GaAl3BAs5(100) surface (Imm2), 3.9 Å film by DFT (r2SCAN) → electron affinity 3.88 eV